DFT results

Task: estimate the r²SCAN + T-matrix and Boltzmann transport result for a Fe_i center in 3C-SiC [F-43m] (q = +2, defect density 1×10²⁰ cm⁻³, RTA at 300 K, without phonon-carrier scattering) (remark: this method missed its lab check on dopants that give free carriers; the defect's scattering is probably a little low; may not be converged in the phonon mesh).
Answer: phonon frequency (below which 50% of the heat is carried) 2.9 THz and phonon mean free path (below which 50% of the heat is carried) 930 nm